Computed values

Formula & Space group & System & Functional & Remark & Result \\
\hline
monoclinic HfO2 & P21/c & F on O's site next to F on O's site, charge -1, spin 1/2, on the O site with 3 Hf at a mean 2.08 Å and the O site with 3 Hf at a mean 2.08 Å, about C1 symmetry, nucleus: F with 3 Hf at 2.23 to 2.33 Å, 1 F at 2.28 Å and 2 O at 2.53 to 2.54 Å, part of the defect, 2.23 Å from the atom with the most spin & HSE06 & in a test radical the isotropic part was over 25% off the all-electron value & ¹⁹F isotropic hfc constant 15.9 MHz; anisotropic ¹⁹F hyperfine constant b (A∥ = a + 2b) 15.2 MHz \\
4H-CSi & P6$_{3}$mc, No. 186 & N$_\text{C}$-F$_\text{C}$ pair, 4H polytype, charge -1, spin 1/2, on the hexagonal site of C and the quasi-cubic site of C, about C1 symmetry, nucleus: F with 2 Si at 1.63 to 2.01 Å, part of the defect, 2.01 Å from the atom with the most spin & r²SCAN on HSE06 geometries & in a test radical the isotropic part was over 25% off the all-electron value & ¹⁹F isotropic hfc constant 40.0 MHz; anisotropic ¹⁹F hyperfine constant b (A∥ = a + 2b) 36.6 MHz \\
α-quartz O$_{2}$Si & - & P$_\text{Si}$-F$_\text{O}$ pair, charge +1, spin 1/2, about C1 symmetry, nucleus: F with 1 Si at 1.59 Å, part of the defect, 2.87 Å from the atom with the most spin & PBEsol on HSE06 geometries & this charge is never the stable one; in a test radical the isotropic part was over 25% off the all-electron value & ¹⁹F isotropic hfc constant 21.0 MHz; anisotropic ¹⁹F hyperfine constant b (A∥ = a + 2b) 3.09 MHz \\
alpha-Al$_{2}$O$_{3}$ & R$\bar{3}$c, No. 167 & F$_\text{O}$, charge 0, spin 1/2, about C2 symmetry, nucleus: F with 2 Al at 1.78 Å, part of the defect, 2.5 Å from the atom with the most spin & DD-PBE0 on HSE06 geometries & this charge is never the stable one & ¹⁹F isotropic hfc constant 2144 MHz; anisotropic ¹⁹F hyperfine constant b (A∥ = a + 2b) 133 MHz; N↑ − N↓ in the atom's Voronoi cell 0.171 electrons \\
sinoite (N$_{2}$OSi$_{2}$) & - & V$_\text{N}$-F$_\text{O}$ pair, charge -1, spin 1/2, about C1 symmetry, nucleus: F with 1 Si at 1.68 Å, part of the defect, 1.68 Å from the atom with the most spin & PBEsol on HSE06 geometries & in a test radical the isotropic part was over 25% off the all-electron value & ¹⁹F isotropic hfc constant 95.1 MHz; anisotropic ¹⁹F hyperfine constant b (A∥ = a + 2b) 23.2 MHz \\
GaInO$_{4}$Zn & P2/m, No. 10 & F$_\text{i}$-Al$_\text{Ga}$ pair, Ga and Zn ordered in rows, charge +2, spin 3/2, about C1 symmetry, nucleus: F with 1 Al at 1.84 Å and 2 Zn at 2.01 to 2.03 Å, part of the defect, 2.28 Å from the atom with the most spin & DD-PBE0 on HSE06 geometries & - & ¹⁹F isotropic hfc constant 8.41 MHz; anisotropic ¹⁹F hyperfine constant b (A∥ = a + 2b) -10.9 MHz; N↑ − N↓ in the atom's Voronoi cell 0.026 electrons \\
wurtzite OZn & P6$_{3}$mc, No. 186 & F$_\text{O}$-Cu$_\text{Zn}$ pair, charge +1, spin 1/2, about Cs symmetry, nucleus: F with 3 Zn at 2.10 to 2.12 Å, part of the defect, 2.48 Å from the atom with the most spin & r²SCAN on HSE06 geometries & in a test radical the isotropic part was over 25% off the all-electron value & ¹⁹F isotropic hfc constant -23.3 MHz; anisotropic ¹⁹F hyperfine constant b (A∥ = a + 2b) 2.50 MHz \\
zinc-blende Si$_{0.5}$Ge$_{0.5}$ & F$\bar{4}$3m, No. 216 & F$_\text{i}$, an ordered alloy, charge 0, spin 1/2, about Cs symmetry, nucleus: F with 1 Si at 1.64 Å, part of the defect, 2.2 Å from the atom with the most spin & DD-PBE0 on HSE06 geometries & this charge is never the stable one & ¹⁹F isotropic hfc constant 387 MHz; anisotropic ¹⁹F hyperfine constant b (A∥ = a + 2b) 15.3 MHz; N↑ − N↓ in the atom's Voronoi cell 0.034 electrons \\
wurtzite GaN & P6$_{3}$mc, No. 186 & F$_\text{i}$-O$_\text{N}$ pair, charge +1, spin 1/2, about C1 symmetry, nucleus: F with 1 Ga at 1.84 Å, part of the defect, 2.18 Å from the atom with the most spin & PBEsol on HSE06 geometries & this charge is never the stable one; in a test radical the isotropic part was over 25% off the all-electron value & ¹⁹F isotropic hfc constant 244 MHz; anisotropic ¹⁹F hyperfine constant b (A∥ = a + 2b) 134 MHz \\
monoclinic Ga$_{2}$O$_{3}$ & - & V$_\text{Ga}$-F$_\text{O}$ pair, charge +1, spin 3/2, on the Ga site with 4 O at a mean 1.84 Å and the O site with 3 Ga at a mean 1.91 Å, about Cs symmetry, nucleus: F with 2 Ga at 1.96 Å, part of the defect, 3.06 Å from the atom with the most spin & PBEsol on HSE06 geometries & the ground state is unsure; in a test radical the isotropic part was over 25% off the all-electron value & ¹⁹F isotropic hfc constant -1.56 MHz; anisotropic ¹⁹F hyperfine constant b (A∥ = a + 2b) 2.62 MHz \\
bixbyite In$_{2}$O$_{3}$ & Ia$\bar{3}$, No. 206 & F$_\text{i}$-Ge$_\text{In}$ pair, charge +1, spin 1/2, on the In site with 6 O at a mean 2.18 Å, about C1 symmetry, nucleus: F with 2 In at 2.10 to 2.14 Å and 1 O at 2.34 Å, part of the defect, 2.34 Å from the atom with the most spin & HSE06 & a lower, rearranged state exists; in a test radical the isotropic part was over 25% off the all-electron value & ¹⁹F isotropic hfc constant 83.0 MHz; anisotropic ¹⁹F hyperfine constant b (A∥ = a + 2b) 99.4 MHz \\